First-principles data

When LiBiO3 in No. 12 is calculated with MACE-MPA-0 (machine-learned potential), the softest optical mode frequency at q = 0 (negative if unstable) is 85.05 cm^-1.

When AlSiGeTaO8 in No. 119 (biaxial ε∥ = +1%, (001) plane) is calculated with r2SCAN meta-GGA, the a is 6.319 Å, the cell length c is 6.125 Å, the mass density is 5.929 g cm⁻³, the mean nearest-neighbour distance is 1.733 Å, the shortest Ge nearest-neighbour distance is 1.759 Å and the longest Ge bond length in the first coordination shell is 1.759 Å.

When Ga3Al3N5P in No. 156 is calculated with DFT (PBE), the volume is 12 Å³ per atom.

When Sn2SSe in R-3m (on the lattice of Pb2SSe) is calculated with MACE-MPA-0 (machine-learned potential), the bulk modulus B is 35 GPa.